Calculated properties

Crystal & System & Method & Remark & Result \\
\hline
thermal MoCl₄/Si₂Cl₆/H₂ ALD process for MoSi₂ on the Si-terminated (101̄1) face of hexagonal MoSi₂ & doses: 10 Pa for 2 s then 100 Pa for 10 s then 100 Pa for 10 s, with 5 s purges & a mean-field microkinetic model on RPBE//rev-vdW-DF2 (worse than guessing on published processes) & this model missed its lab check; some by-products' volatility is assumed; saturation is unsure, as dense layers rebuild the surface; no growth of MoSi2; that may be false, as this functional puts deposition too far uphill & net Mo growth per cycle (100 °C) 0.00 atoms/nm²; net Si growth per cycle (100 °C) 0.00 atoms/nm²; net Mo growth per cycle (200 °C) 0.00 atoms/nm²; net Si growth per cycle (200 °C) 0.00 atoms/nm²; net Mo growth per cycle (300 °C) 0.057 atoms/nm²; net Si growth per cycle (300 °C) -0.021 atoms/nm² \\
thermal ALD of Mo5Si3 on Si-terminated Mo5Si3(110) from MoH2Cp2, then SiH2Cl2 & doses: 10 Pa for 2 s then 100 Pa for 10 s, with 5 s purges & a mean-field microkinetic model on optB88-vdW//rev-vdW-DF2 (worse than guessing on published processes) & this model missed its lab check; the model has no sink for the precursor's carbon, so any that stays limits growth; some by-products' volatility is assumed; no growth of Mo5Si3, with solid C favoured; that may be false, as this functional puts deposition too far uphill & net Mo growth per cycle (100 °C) 0.00 atoms/nm²; net Si growth per cycle (100 °C) 0.00 atoms/nm² \\
thermal (plasma-free) ALD of Mo on Mo(111), MoO₂Br₂ + Si₂H₆ chemistry & doses: 10 Pa for 2 s then 100 Pa for 10 s, with 5 s purges & a mean-field microkinetic model on r2SCAN+rVV10//rev-vdW-DF2 (worse than guessing on published processes) & this model missed its lab check; a real surface may go on oxidising; no growth of Mo, with solid SiO2 favoured; that may be false, as this functional puts deposition too far uphill & net Mo growth per cycle (100 °C) 0.00 atoms/nm²; net Mo growth per cycle (200 °C) 0.00 atoms/nm²; net Mo growth per cycle (300 °C) 0.00 atoms/nm²; net Mo growth per cycle (400 °C) 0.00 atoms/nm² \\